DFT results

At the r²SCAN+D3(BJ) level, P₂S₃ in Pnma shows a ΔEf of -0.1 eV atom⁻¹. As measured, P2S3 (phase not stated) has a formation enthalpy of -19.2 kcal/mol (298 K).
At the optPBE-vdW level, arsenic incorporated on the selenium sublattice (As(Se)) (site 3 of 8) in Zr₂SnPtSe₈ in P3m1 (sublattice concentration 1/32) shows a substitutional energy of 1.8 eV.
At the r2SCAN level, the neutral sulfur vacancy (V(S)) (next to 1 Ag and 3 Ti) in Ti₃Ag₃S₈ in R3̄m (supercell size: 28 atoms, reference: pure elements) shows a formation energy E_f of 2.9 eV.
At the HSE06 level, Y₂ZrRh₃ in P3̄m1 (remark: doubtful: it includes the strain energy of another functional's geometry) shows a ΔEf of -1.0 eV atom⁻¹.
According to HSE06, Ti₂MoFe in P4/mmm has a calculated band gap of 0.0 eV.
At the PBEsol level, the neutral scandium vacancy (V(Sc)) (next to 12 Al and 4 Sc) in LaSc₃Al₈ in Cm (supercell size: 36 atoms, reference: pure elements) shows a formation energy E_f of 2.6 eV.
According to rev-vdW-DF2, bromine incorporated on the sulfur sublattice (Br(S)) (site 3 of 3) in InGa₇Se₅S₃ in P1 (sublattice concentration 1/6) (remark: doubtful) has a net spin magnetic moment per cell of 0.373 μ_B and a maximum atom-resolved spin moment of 0.023 μ_B.
At the PET-MAD-S 1.6 (machine-learned potential) level, cadmium incorporated on the indium sublattice (Cd(In)) (site 3 of 5) in Au₄In₅Sn₃ in Cm (sublattice concentration 1/15) shows a substitutional energy of -0.1 eV.
According to HSE06, a (11-20) film of Ti2O3 (about 8 Å thick) (remark: doubtful) has a calculated smallest valence-to-conduction band gap at the same k-point of 0.497 eV.
According to PBEsol, the (0001) surface of CdSb2 in P-3m1 (16.4 Å film) has a calculated band gap of 0.0 eV.
At the vdW-DF-cx level, the (10-10) surface of Pb6STe5 in P-3m1 (7.8 Å film) shows a calculated smallest valence-to-conduction band gap at the same k-point of 0.595 eV.
According to r2SCAN, Al2GeTe in I-42d (remark: doubtful) has an effective mass of electrons of 0.33 m0.